Computed values

With vdW-DF, we obtain for AlGa$_4$NP$_4$ [#1] (-2.4% biaxial strain in the (001) plane) a theoretical energy gap of 1.6 eV. Calculations on the Ag-Cu-Au-Sn compound AgCuAu$_3$Sn$_3$ [#156] (-3% biaxial strain in the (10-10) plane) with DFT (PBEsol) yield a theoretical energy gap of 0.0 eV. Calculations on the Fe-Pd-Ag compound FePd$_2$Ag [#123] with PBEsol+SOC yield a theoretical energy gap of 0.0 eV. Calculations on PCl5 [P4/nmm] with r2SCAN+rVV10 yield a theoretical energy gap of 1.6 eV. With mBEEF, we obtain for Ta3NbW2C3 [P3m1] (P3m1 order with 0% unlike pairs) a theoretical energy gap of 0.0 eV. With HSE12s, we obtain for AlB$_2$ (aluminum boride) [#191] (+2% uniaxial strain along [11-20]) a theoretical energy gap of 0.0 eV. With AM05, we obtain for K2CdSiTe4 [Fmm2] a theoretical energy gap of 0.7 eV. With GLLB-SC, we obtain for ordered Sn$_{0.25}$Ge$_{0.75}$Se$_{0.75}$Te$_{0.25}$ [#6] (+1.12% shear strain between [010] and [100]) a theoretical energy gap of 1.0 eV. Calculations on C$_{20}$H$_{17}$N$_3$O$_3$ [#1] with DD-PBE0 yield a theoretical energy gap of 5.4 eV. With r2SCAN meta-GGA, we obtain for Cs$_2$SnH$_5$F [#107] a theoretical energy gap of 2.6 eV. Calculations on KCuSe [P4/nmm] with WC yield a theoretical energy gap of 0.4 eV. Calculations on the W-Fe-Ni compound WFe$_3$Ni$_4$ [#139] (at 8 GPa) with DFT (PBEsol) yield a theoretical energy gap of 0.0 eV. With SCAN, we obtain for MgYPd$_4$SnPb [#12] (at 20 GPa) a theoretical energy gap of 0.0 eV. With GW (G0W0 from r2SCAN), we obtain for gahnite (ZnAl$_2$O$_4$) (+3.6% biaxial strain in the (111) plane) a theoretical energy gap of 6.0 eV. With r2SCAN+rVV10, we obtain for HfSn$_2$PtS$_8$ (hafnium tin platinum sulfide) [#156] (+3.6% biaxial strain in the (0001) plane, other dimensions held) a theoretical energy gap of 0.9 eV. Calculations on Cu$_2$CdSiTe$_4$ [#40] (+2.25% shear strain between [100] and [010]) with r2SCAN0 yield a theoretical energy gap of 2.0 eV. Calculations on ZnHfN$_2$ (zinc hafnium nitride) [#141] with RS-DDH yield a theoretical energy gap of 1.9 eV. With HSE06+D3, we obtain for C$_3$H$_5$AuClN [#11] a theoretical energy gap of 4.9 eV. Calculations on Tl$_2$AgRhCl$_6$ (thallium silver rhodium chloride) [#225] with HSE06 hybrid DFT yield a theoretical energy gap of 2.2 eV. Calculations on La$_2$Ni$_2$O$_7$ (lanthanum nickel oxide) [#227] with HSE06 hybrid DFT yield a theoretical energy gap of 1.4 eV. With HSE12s, we obtain for the Nb-Ru-Co-Al compound NbRu$_5$CoAl$_5$ [#119] a theoretical energy gap of 0.0 eV. Calculations on ordered YSc$_{0.5}$Al$_{0.5}$N$_2$ [#119] with r2SCAN meta-GGA yield a theoretical energy gap of 0.9 eV. Calculations on O3-NaScO$_2$ [#166] with GW (G0W0 from PBEsol) yield a theoretical energy gap of 6.5 eV. Calculations on Ge$_2$ZrF$_8$ [#12] (+1% uniaxial strain along [010]) with optB88-vdW yield a theoretical energy gap of 4.3 eV.